Simulation summary

crystal  symmetry  experiment  method  result
tetragonal AlScTh  I4/mmm  -  DFT (r2SCAN)  bulk elastic modulus 66 GPa
β-cristobalite-type GeO2  I-42d  GeO2 (phase not stated): formation enthalpy = -580 kJ/mol (298 K)  DFT-PBE  E_form -1.59 eV per atom
monoclinic MnGeO4  P2_1/c  -  r2SCAN+U  site magnetic moment (max.) 2.58 Bohr magnetons; μ_0M 0.00 T; lowest energy among non-FM spin configurations, referenced to FM -18.8 meV per magnetic atom
La2EuMg3  P-3m1  -  DFT (r2SCAN)  mean atomic volume 31.9 Å3/atom
hexagonal BiGa5Ba5  P-6m2  -  DFT (r2SCAN)  E_form -0.67 eV per atom
covellite CuS  P63/mmc  -  derived from the RPA on formation and cohesion (on PBEsol's orbitals)  formation energy per sulfur atom in the random phase approximation -0.49 eV
monoclinic SrCl2O8  C2/m  SrCl2O8 (phase not stated): formation enthalpy = -772.8 kJ/mol (298 K)  DFT (r2SCAN)  E_form -0.69 eV per atom
orthorhombic Fe2Co2Sr5O11  Aea2  -  r2SCAN+U  site magnetic moment (max.) 3.73 Bohr magnetons